a-Si0.8Ca0.2O1.8/4H-SiC interface by dielectric-dependent PBE0 (remark: a learned potential made the glass) → computed insulator band gap 8.372 eV
amorphous Ca0.6Y0.4O1.2 on GaN by dielectric-dependent PBE0 (remark: a learned potential made the glass) → computed insulator band gap 5.188 eV
a-AlN/GaSb interface by dielectric-dependent PBE0 (remark: a learned potential made the glass; this method failed its lab check) → computed insulator band gap 3.638 eV
amorphous Zr0.7Ti0.3O1.45N0.36 on Si by dielectric-dependent PBE0 (remark: a learned potential made the glass; this method failed its lab check) → computed insulator band gap 3.906 eV